Simulation summary

Q: What does DD-PBE0 give for F on O's site in amorphous Ga-Zn oxide (Ga:Zn = 1:1) (at an O site originally bonded to Ga at 1.83 Å, Ga at 1.84 Å, Zn at 1.98 Å) (remark: a learned potential made the glass; not checked against measurements; one site in one model)?
A: The E<sub>c</sub> − ε(+/-) is 0.41 eV.

Q: What does LAK on r2SCAN geometries give for an O vacancy (charge +1; the missing O was bonded to 1 In and 2 Ga; nearest metals Ga at 1.9 Å, Ga at 2.0 Å, In at 2.5 Å, In at 2.9 Å and Ga at 3.2 Å) in amorphous In-Ga oxide (In:Ga = 1:1) (remark: not checked against measurements; a learned potential made the glass; it may ionize in a larger cell; this form is never the stable one in HSE06)?
A: The second-moment width √M<sub>2</sub> of the full In, Ga and H ESR hyperfine envelope is 58.8 mT, the second-moment width √M<sub>2</sub> of the full In, Ga and H ESR hyperfine envelope omitting the nucleus with the largest share of M<sub>2</sub> is 22.4 mT and the participation ratio (PR) of the spin density as a fraction of a roughly 180-atom cell is 0.048.

Task: estimate the r2SCAN+rVV10//rev-vdW-DF2 result for *Ti(NH)I<sub>4</sub> + *H → *Ti(NH)I<sub>3</sub> + *HI on the mixed N/Ti-terminated TiN(100) surface (remark: this method puts whole depositions too far uphill).
Answer: surface reaction energy ΔE, each adsorbate in its own cell 0.37 eV

Q: What does TASK on r2SCAN geometries give for crystalline GaAs (F-43m) containing 6.25 Zn_Ga impurities per hundred Ga sites (1.4×10²¹ cm⁻³) (periodic neutral impurities, r2SCAN lattice of the undoped host, spin-orbit coupling neglected) (remark: the same calculation in HSE06 missed its lab check)?
A: The computed band gap change of the undoped host at the same hole concentration in a jellium background is 0.013 eV, the increase in the absorption threshold energy on adding the same number of holes to the undoped host in jellium is 0.648 eV, the m*<sub>h</sub>,opt of the undoped host at matched carrier density with jellium compensation is 0.429 m0 and the ħω_p (unscreened, undoped host with jellium background, equal hole density) is 2.10 eV.

Task: estimate the HISS result for a carbon substitutional on oxygen (C<sub>O</sub>) in monoclinic HfO<sub>2</sub> (O sublattice position coordinated by 4 Hf atoms, mean separation 2.20 Å, total spin magnetization 1 μB (charge state -1), 0 μB (charge state -2)) (remark: one charge is never the lowest (negative U); the host also self-traps holes; from an extrapolated curve; such barriers missed their lab check, and real ones can be far lower).
Answer: classical hole trapping barrier from configuration-coordinate potential energy curves, defect charge -2 before capture 1.91 eV

Q: What does r2SCAN give for a Zn atom (bonded to 4 O; 3.88 Å from the defect) at an O vacancy holding two H (charge +2; as one H on metal and a hydroxyl; the missing O was bonded to 2 In, 1 Ga and 1 Zn; nearest metals Ga at 1.7 Å, Zn at 2.2 Å, In at 2.3 Å, In at 2.3 Å and In at 3.7 Å) in amorphous InGaZnO<sub>4</sub> generated with a cooling rate of 270 K/ps (remark: such values missed their lab check; a learned potential made the glass)?
A: The ⁶⁷Zn quadrupolar coupling constant C_Q is 26.5 MHz and the quadrupolar asymmetry parameter η<sub>Q</sub> is 0.34.

Q: What does r2SCAN give for a freestanding 1.01-nm-diameter nanowire oriented along the [110] direction of CoSi<sub>2</sub> (Fm-3m) (24 atoms/cell, cell formula Co<sub>8</sub>Si<sub>16</sub>)?
A: The fractional coordination loss 1 − ⟨Z⟩/Z<sub>bulk</sub> of the ideal cut (neighbors within 2.76 Å) is 22 % and the proportion of under-coordinated atoms in the unrelaxed, as-cut geometry is 71 %.

Task: estimate the transition-state theory on HSE06-D3(BJ)//r2SCAN+rVV10 result for the reaction MoCl5 → MoCl4* + Cl* at a full inhibitor layer of acetylacetone (enol) (bound by Hacac + OH* → C5H7O2* + H2O; 2.8 per nm²) on wurtzite CoO(0001) with 5.7 bridging OH per nm² (a model of cobalt's native oxide) (1.40 nm² cell, gas at 10 Pa) (remark: not checked against measurements; a higher saddle may lie on the way; from a constrained structure, not a true saddle; its electronic state is in doubt; other bonds change too; with estimated vibrations).
Answer: log10 of the backward rate constant (s⁻¹) at 400 °C 11.1

Q: What does scalar-relativistic r2SCAN give for an isolated Mo⁰–Hg⁰ atom pair (lowest-energy electronic solution found)?
A: The energy of the HOMO with the atoms 1.5 Å apart is -3.93 eV, the energy of the HOMO with the atoms 1.6 Å apart is -3.52 eV, the energy of the HOMO with the atoms 1.8 Å apart is -3.45 eV, the energy of the HOMO with the atoms 2 Å apart is -3.78 eV, the energy of the HOMO with the atoms 2.2 Å apart is -4.01 eV and the energy of the HOMO with the atoms 2.4 Å apart is -4.17 eV.

Task: estimate the ωB97M-V//ωB97X-D3(BJ) result for gaseous Ru(OH)3 (name: trihydroxoruthenium).
Answer: ruthenium 4d content of the orbital vacated by vertical electron removal 85 %, oxygen 2p content of the orbital vacated by vertical electron removal 10 % and rms radius of the hole orbital for vertical ionization 1.2 angstrom

Task: estimate the rev-vdW-DF2 result for a parallel bilayer of boron phosphide on WS2 in AbA Ca stacking (atomic planes listed from the bottom, A/B/C for anions, layers strained to share one in-plane unit cell) (remark: not checked against measurements).
Answer: computed E<sub>g</sub> 0.93 eV

Task: estimate the LAK on r2SCAN geometries result for a Zn atom (neighbours O at 1.96, 1.97, 2.00 and 2.04 Å; nearest metal Zn at 2.71 Å; 4.6 Å from the defect) at an O vacancy (charge +1; the missing O was bonded to 2 In and 1 Ga; nearest metals In at 1.9 Å, Ga at 2.2 Å, In at 2.2 Å, Zn at 3.8 Å and In at 3.9 Å) in amorphous In-Ga-Zn oxide (In:Ga:Zn = 2:1:1) (remark: a learned potential made the glass; this form is never the stable one in HSE06).
Answer: N<sub>s</sub>↑ − N<sub>s</sub>↓ in the atom's PAW sphere 0.001 electrons, p-orbital spin population in the atom's PAW sphere 0.002 electrons and n<sub>d</sub>↑ − n<sub>d</sub>↓ in the atom's PAW sphere 0.002 electrons

Q: What does a collision-limit estimate on CCSD(T)//PBE0-D3(BJ) give for the gas-phase reaction [Ga(vinyl)3]2 → 2 Ga(vinyl)3 (remark: not checked against measurements; the dimer is a loose pair; at the collision or kT/h limit)?
A: The log10 of an upper bound on the high-pressure rate constant in s⁻¹ at 300 °C is 13.1.

Q: What does HSE06 (partly with r2SCAN force constants) + T-matrix and Boltzmann transport give for interstitial H in beta-Si3N4 (P63/m) (charge -1, no free-carrier scattering, 1e20 defects/cm³, averaged over directions) (remark: the same calculation in r2SCAN missed its lab check on dopants that give free carriers; the defect's scattering is probably a little low; this method makes the pure crystal's conductivity far too high)?
A: The additional thermal resistivity at 300 K is 2.2 m K/kW.

Task: estimate the RPBE//rev-vdW-DF2 result for the reaction RuCp2* + O* → Ru(Cp)* + cyclo[CH(O)CHCHCHCH]* on Ru(10-15) (remark: only an estimate, as no saddle converged).
Answer: E<sub>act</sub> vs. separately adsorbed reactants 1.93 eV

Task: estimate the CCSD(T)//ωB97X-D3(BJ) result for the gas-phase dissociation NbO2Cl → NbO2 + Cl (remark: not checked against measurements; some of this molecule's thresholds have a large triples correction).
Answer: BDE(0 K) 4.67 eV